Simulation summary

| Formula | Space group | Functional | Remark | Formation energy [eV per atom] |
|---|---|---|---|---|
| PbTi2HfO6 | No. 155 | SevenNet-0 (machine-learned potential) | - | -2.55 |
| TaW3S8 | No. 44 | LDA | - | -1.16 |
| TiMoRu2Si2 | No. 26 | LDA | doubtful: it includes the strain energy of another functional's geometry | -0.62 |
| GaY5N6 | No. 187 | PET-OMat-S (machine-learned potential) | - | -1.38 |
| AgInGa2 | No. 12 | PBE | - | 0.03 |
| Ti2GeO6 | C2 | r2SCAN | doubtful | -2.74 |
| GeHfO4 | No. 216 | revPBE | - | -2.26 |
| ordered Mg0.5Cd0.5Ga2O4 | No. 216 | LDA | - | -2.34 |